First-principles data

Crystal & Space group & Case & Theory & Remark & Result \\
\hline
Y2MnS4 & Cmc21 & (012) surface & DFT-r2SCAN & perhaps lowered by a distortion & surface energy γ 0.77 J/m^2 \\
ZrMoN₂ & P4/mmm & spin polarization neglected & DFT-r2SCAN & - & compression modulus 296 GPa \\
CePd₂Ga₃ & P6/mmm & - & r2SCAN+rVV10 & - & compression modulus 117 GPa \\
Ti₅Fe₃ & Im3̄m & - & DFT-r2SCAN & - & largest local moment 2.09 Bohr magnetons; μ_0M_s 0.13 T; magnitude of the spin polarization at the Fermi level 36.1 % \\